DFT results

At the BEEF-vdW level, Ta2V2N3 (Fmmm, #69) (remark: doubtful: it includes the strain energy of another functional's geometry) shows an alloy formation enthalpy from the I4/mmm parent compounds V4N3 and Ta4N3 of 17.92 meV per atom. According to SOGGA, Al incorporated on the Ni sublattice (AlNi) in ZrNi2Sb (P63/mmc, #194) (substitution level 1/16) has an electronic density of states near the Fermi level (within about 0.4 eV) of 0.508 states/eV per atom.